Crystal	Symmetry	System	Theory	Remark	Result
4H-SiC	P63mc	Mg on Si's site next to interstitial C, on the quasi-cubic site of Si, net spin 0 μB at charge 0 and 1 μB at charge -1	HISS	such values missed their lab check	PL FWHM (0 K, hole capture, initial charge -1) 0.41 eV
InGaZnO4	P2/m	Sn on Ga's site next to a vacancy of In, with its cations ordered, on the In site with 6 O neighbours at a mean 2.19 Å, net spin 1 μB at charge -1 and 0 μB at charge -2	r2SCAN	the same atoms are lower as another defect; such values missed their lab check	spectral width of the emission at T = 0 K (e⁻ capture, initial q = -1) 0.36 eV
cubic Y2O3	-	substitutional bismuth on the yttrium site, at the Y site with 6 O neighbors (average distance 2.28 Å), spin moment 0 μB in the 0 charge state and 1 μB in the -1 charge state	r2SCAN	one charge is never the lowest (negative U); the host also self-traps holes; such values missed their lab check	PL FWHM (0 K, hole capture, initial charge -1) 0.47 eV
β-Si3N4	P63/m	titanium-vacancy pair (Ti_Si–Va_N), N site with 3 Si ligands, mean bond length 1.73 Å, net spin moment 0 μB when the charge is +3 and 1 μB when it is +2, metastable geometry at charge +2	DD-r2SCAN	it has rearranged away from the named sites; one charge is never the lowest (negative U); such values missed their lab check	spectral width of the emission at T = 0 K (e⁻ capture, initial q = +3) 0.55 eV; PL FWHM (0 K, hole capture, initial charge +2) 0.55 eV
rutile GeO2	P42/mnm	vacancy of Ge, net spin 2 μB at charge -2 and 1 μB at charge -3	HISS	such values missed their lab check	spectral width of the emission at T = 0 K (e⁻ capture, initial q = -2) 0.69 eV; PL FWHM (0 K, hole capture, initial charge -3) 0.63 eV
alpha-Al2O3	-	substitutional rhenium on the aluminum site, M_tot = 0 μ_B at q = +4, M_tot = 1 μ_B at q = +3	r2SCAN	an unsure charge correction; such values missed their lab check	spectral width of the emission at T = 0 K (e⁻ capture, initial q = +4) 0.66 eV
monoclinic HfO2	P21/c	W on Hf's site next to a vacancy of O, on the O site with 3 Hf neighbours at a mean 2.08 Å, net spin 1 μB at charge +3 and 2 μB at charge +2	HSE06	the spin is unsure; the pair isn't bound at some charges; the host also self-traps holes; such values missed their lab check	PL FWHM (0 K, hole capture, initial charge +2) 0.53 eV
zincblende GaP	-	hydrogen in an interstitial position, M_tot = 1 μ_B at q = 0, M_tot = 0 μ_B at q = -1, metastable state at q = -1	HSE06	one charge is never the lowest (negative U); such values missed their lab check	spectral width of the emission at T = 0 K (e⁻ capture, initial q = 0) 0.17 eV; PL FWHM (0 K, hole capture, initial charge -1) 0.18 eV
Si2N2O	Cmc21	substitutional cobalt on the silicon site, M_tot = 5 μ_B at q = 0, M_tot = 4 μ_B at q = -1	HSE06	such values missed their lab check	spectral width of the emission at T = 0 K (e⁻ capture, initial q = 0) 0.55 eV
wurtzite AlN	-	substitutional arsenic on the aluminum site, M_tot = 1 μ_B at q = -3, M_tot = 0 μ_B at q = -4	HSE06	one charge is never the lowest (negative U); an unsure charge correction; such values missed their lab check	PL FWHM (0 K, hole capture, initial charge -4) 0.50 eV
diamond cubic Si	Fd-3m	Au on Si's site next to interstitial Cr, net spin 3 μB at charge 0 and 4 μB at charge -1	DD-r2SCAN	such values missed their lab check	PL FWHM (0 K, hole capture, initial charge -1) 0.10 eV
A-La2O3	-	substitutional copper on the lanthanum site, M_tot = 0 μ_B at q = 0, M_tot = 1 μ_B at q = -1	r2SCAN	it has rearranged away from the named sites; such values missed their lab check	spectral width of the emission at T = 0 K (e⁻ capture, initial q = 0) 0.52 eV
cubic BAs	F-43m	vanadium (V, which isn't a vacancy) on B's site, net spin 2 μB at charge 0 and 3 μB at charge -1, in a metastable form at charge -1	DD-r2SCAN	such values missed their lab check	PL FWHM (0 K, hole capture, initial charge -1) 0.14 eV
BN	F-43m	substitutional vanadium on the boron site, M_tot = 1 μ_B at q = +1, M_tot = 2 μ_B at q = 0	DD-r2SCAN	such values missed their lab check	spectral width of the emission at T = 0 K (e⁻ capture, initial q = +1) 0.63 eV; PL FWHM (0 K, hole capture, initial charge 0) 0.60 eV
rhombohedral perovskite LaAlO3	-	substitutional bismuth on the aluminum site, M_tot = 1 μ_B at q = +1, M_tot = 0 μ_B at q = 0	HISS	one charge is never the lowest (negative U); such values missed their lab check	spectral width of the emission at T = 0 K (e⁻ capture, initial q = +1) 0.45 eV; PL FWHM (0 K, hole capture, initial charge 0) 0.51 eV
diamond-cubic Ge	Fd-3m	carbon-nitrogen pair (C_Ge–N_Ge), M_tot = 1 μ_B at q = -2, M_tot = 0 μ_B at q = -3	HISS	it has rearranged away from the named sites; one charge is never the lowest (negative U); such values missed their lab check	PL FWHM (0 K, hole capture, initial charge -3) 0.08 eV
diamond (C)	-	tungsten substitutional, M_tot = 2 μ_B at q = 0, M_tot = 1 μ_B at q = -1	DD-r2SCAN	such values missed their lab check	spectral width of the emission at T = 0 K (e⁻ capture, initial q = 0) 0.12 eV; PL FWHM (0 K, hole capture, initial charge -1) 0.12 eV
monoclinic ZrO2	-	substitutional iridium on the zirconium site, M_tot = 2 μ_B at q = +1, M_tot = 1 μ_B at q = 0	HSE06	the spin is unsure; such values missed their lab check	spectral width of the emission at T = 0 K (e⁻ capture, initial q = +1) 0.52 eV
rutile SnO2	P42/mnm	Y on Sn's site, net spin 2 μB at charge +1 and 1 μB at charge 0	HISS	such values missed their lab check	spectral width of the emission at T = 0 K (e⁻ capture, initial q = +1) 0.54 eV
zincblende InP	-	substitutional silver on the indium site, M_tot = 1 μ_B at q = -1, M_tot = 0 μ_B at q = -2	r2SCAN	such values missed their lab check	spectral width of the emission at T = 0 K (e⁻ capture, initial q = -1) 0.11 eV; PL FWHM (0 K, hole capture, initial charge -2) 0.10 eV
periclase (MgO)	-	substitutional titanium on the magnesium site, M_tot = 0 μ_B at q = +2, M_tot = 1 μ_B at q = +1	HSE06	such values missed their lab check	PL FWHM (0 K, hole capture, initial charge +1) 0.74 eV
anatase (TiO2)	-	substitutional manganese on the titanium site, M_tot = 2 μ_B at q = +1, M_tot = 3 μ_B at q = 0	HISS	the same atoms are lower as another defect; the spin is unsure; may be a broken-symmetry spin state; such values missed their lab check	spectral width of the emission at T = 0 K (e⁻ capture, initial q = +1) 0.62 eV
HfZrO4	Pc	S on O's site, on the O site with 2 Hf + 1 Zr neighbours at a mean 2.11 Å, net spin 1 μB at charge +1 and 0 μB at charge 0	HSE06	one charge is never the lowest (negative U); such values missed their lab check	spectral width of the emission at T = 0 K (e⁻ capture, initial q = +1) 0.50 eV
zincblende GaAs	F-43m	arsenic-vacancy pair (As_Ga–Va_Ga), M_tot = 1 μ_B at q = 0, M_tot = 0 μ_B at q = -1	r2SCAN	depends on the cell's size; such values missed their lab check	spectral width of the emission at T = 0 K (e⁻ capture, initial q = 0) 0.10 eV; PL FWHM (0 K, hole capture, initial charge -1) 0.08 eV